Simulation summary

## the reaction CHCHCHCHC* → CHCHCHC* + CH* on Pt(111)
rev-vdW-DF2 results
breaking C–C bond length in the transition state: 1.96 Å
abs(ν_imag) at the TS, rigid slab: 396 cm⁻¹
total net Bader charge of the adsorbed species in the TS geometry: -0.30 e
ZPE correction to the forward barrier: -0.08 eV

## CH2CCHCCH* dissociation to CH2CCH* + CHC* on NiAl(100)-Al
rev-vdW-DF2 results
breaking C–C bond length in the transition state: 2.05 Å
abs(ν_imag) at the TS, rigid slab: 378 cm⁻¹
total net Bader charge of the adsorbed species in the TS geometry: -4.01 e
ZPE correction to the forward barrier: -0.08 eV

## cyclo[CCCHCH(O)CH]_ad → CHCCCHCHO_ad on the (100) surface of Ir
rev-vdW-DF2 results
breaking C–C bond length in the transition state: 2.31 Å
abs(ν_imag) at the TS, rigid slab: 357 cm⁻¹
total net Bader charge of the adsorbed species in the TS geometry: -0.74 e
ZPE correction to the forward barrier: -0.10 eV

## CHCC* dissociation into CH* + C2* on the nitrogen-terminated (10-11) surface of ε-TaN
rev-vdW-DF2 results
breaking C–C bond length in the transition state: 2.06 Å
abs(ν_imag) at the TS, rigid slab: 180 cm⁻¹
total net Bader charge of the adsorbed species in the TS geometry: -1.48 e
ZPE correction to the forward barrier: 0.01 eV